Crystal; Space group; Theory; Conduction-band effective mass [m_e]
SrAg2NpCl8; P-1; r²SCAN+rVV10; 27.00
KMn(SO4)2; P-1; r²SCAN+U; 10.00
CsK2AgS2; Pnnm; r²SCAN+rVV10; 0.58
Ca4Fe9O17; P1; r²SCAN+U; 3.70
KNbSe2; P63/mmc; DFT (r2SCAN); 0.86
Fr2KRhF6; Fm-3m; DFT (r2SCAN); 3.90
Ba3AgUS6; R-3c; r²SCAN+rVV10; 2.80
Nd4PdO7; P-1; DFT (r2SCAN); 1.30
HoAuSn; F-43m; DFT (r2SCAN); 0.38
C3H5BrCuN3S; P21/c; r²SCAN+rVV10; 2.90
U(BH4)4; Cmcm; r²SCAN+rVV10; 5.40
Ba2CuZn2P3; P63/mmc; DFT (r2SCAN); 0.70
C-type VP3O9; Cc; r²SCAN+U; 26.00
NaLiCoO3; C2/c; r²SCAN+U; 2.70
CeCr(BO3)2; R-3; r²SCAN+U; 3.60
CsAgC2; P42/mmc; DFT (r2SCAN); 0.47
Sr3AlP3; Cmce; r²SCAN+rVV10; 0.64
KHTeO3; P-1; DFT (r2SCAN); 1.20
Zn2GeTe4; I-42m; r²SCAN+rVV10; 0.48
ErMoO4Br; P-1; DFT (r2SCAN); 2.00
PbSbO2Br; Cmcm; DFT (r2SCAN); 0.34
Lu2O2Se (lutetium oxyselenide); P63/mmc; DFT (r2SCAN); 0.46
Rb3Ca2RhO6; C2/m; DFT (r2SCAN); 4.50
AgSe2O5; C2/c; r²SCAN+rVV10; 3.00